Simulation summary

[PBEsol] HfO2 (Pca21), (100) surface, 7.8 Å film (remark: doubtful: the cells may differ in a second way, such as a distortion that only some of them made, so their differences needn't come from the stated change): E_vac − E_CBM = 3.11 eV [experiment: HfO2 (phase not stated): electron affinity = 2.7 eV]
[PBE] NiTiSi2 (Pmn2_1), (100) facet, 9.5 Å thick film: DOS within ~0.2 eV of EF = 0.488 states/eV per atom